Calculated properties

When a Ga atom occupying a Sb lattice site (Ga_Sb) in NiAs-type CoSb (P6₃/mmc) (1 out of 16) is calculated with GGA-PBEsol, the density of states N(E) averaged over approximately EF ± 0.4 eV is 0.741 states/eV per atom.
When the (010) surface of Ti3Ru (Cmcm) (8.8 Å film) is calculated with r²SCAN, the computed VBM–CBM gap is 0.00 eV.
When a P atom occupying a Si lattice site (P_Si) (site 11 of 11) in Ge₅Si₁₁ (Cm) (1 out of 22) is calculated with SevenNet-0 (machine-learned potential), the substitution energy is -0.07 eV.
We ran r²SCAN on Zn₂Cd₂S₃Se (Pmm2) and found that its V/N is 23.0 Å3/atom.
When the (110) Heusler VRu₂Ga surface (4.2-Å-thick slab) is calculated with r²SCAN, the mean NN distance is 2.390 Å, the geometric slab thickness excluding atomic radii is 2.632 Å and the shortest nearest-neighbor distance is 2.315 Å.
When neutral antisite In on the Sn sublattice (In_Sn) in Ba₅In₂Sn (Fmmm) (simulation box of 32 atoms) is calculated with GGA-PBEsol, the density of states N(E) averaged over approximately EF ± 0.4 eV is 1.095 states/eV per atom.
We ran DFT-LDA on Ag substituting for Bi in GeBi2Te4 (R-3m) (1 in 8) (remark: doubtful: it includes the strain energy of another functional's geometry) and found that its substitution energy is 1.15 eV.
We ran r2SCAN+D3(BJ)-ATM on Nb₅Te₄ (I4/m) and found that its density of states N(E) averaged over approximately EF ± 0.4 eV is 0.576 states/eV per atom.